{"formula": "Ni9 Si2 Ta1", "sg": "P4/mmm", "xc": "r²SCAN", "imaginary dielectric function ε2 (interband only) at 3 eV": 16, "imaginary dielectric function ε2 (interband only) at 5 eV": 8.4}
{"formula": "filled skutterudite LaOs4P12", "xc": "r²SCAN", "distance between nearest phosphorus atoms [Å]": 2.31, "distance between the nearest osmium and phosphorus atoms [Å]": 2.37, "distance between the nearest lanthanum and phosphorus atoms [Å]": 3.12}
{"formula": "Ag1 Au2 Mn1", "sg": "I-4m2", "xc": "r²SCAN", "formation enthalpy [eV atom⁻¹]": -0.18}
{"formula": "Ba1 Ga1 Zn1", "sg": "C2/m", "xc": "r²SCAN", "average QTAIM charge of Ba [e]": 1.15, "average QTAIM charge of Zn [e]": -0.49, "average QTAIM charge of Ga [e]": -0.66}